{"compound": "Ag1 Rb1 Te1", "space_group": "#129", "method": "DFT-PBEsol", "remark": "doubtful", "ε(0)": 12}
{"compound": "Ac1 H1 Na1 Sb1", "space_group": "#187", "method": "DFT-PBEsol", "remark": "doubtful", "ε(0)": 24}
{"compound": "C4 Si3 Ti1", "space_group": "#115", "method": "DFT-PBEsol", "remark": "doubtful", "ε(0)": 15}
{"compound": "Br6 Cs2 Fr1 I3", "space_group": "#12", "system": "lattice parameters set to FrCs2I3Cl6 values", "method": "DFT-PBEsol", "ε(0)": 8}
{"compound": "K3TaS2Se2", "space_group": "Fmm2", "method": "DFT-PBEsol", "ε(0)": 8}
{"compound": "Al7 As3 P2 Sb2", "space_group": "#160", "method": "DFT-PBEsol", "remark": "doubtful", "ε(0)": 12}
{"compound": "Al2 C1 F2", "space_group": "#164", "method": "DFT-r2SCAN", "remark": "doubtful: two programs disagree under PBEsol", "ε(0)": 29}
{"compound": "cubic silicon nitride", "system": "+5.4% [001]/[110] shear strain", "method": "r²SCAN+D3(BJ)", "ε(0)": 12, "experiment": "unstrained Si3N4 (amorphous): static permittivity 7.5 (298 K)"}
{"compound": "barium titanate", "space_group": "#38", "system": "+3.38% [100]/[001] shear strain", "method": "DFT-PBEsol", "ε(0)": 52, "experiment": "unstrained BaTiO3 (orthorhombic perovskite, Amm2): static permittivity 800 (213 to 268 K, approximate, below 100 MHz)"}
{"compound": "ordered Rb0.5Cs0.5YSe2", "space_group": "#187", "method": "DFT-r2SCAN", "ε(0)": 11}
{"compound": "CsInO2", "space_group": "R-3m", "method": "r²SCAN+D4", "ε(0)": 13}
{"compound": "Al1 H6 Rb3", "space_group": "#225", "method": "DFT-r2SCAN", "ε(0)": 10}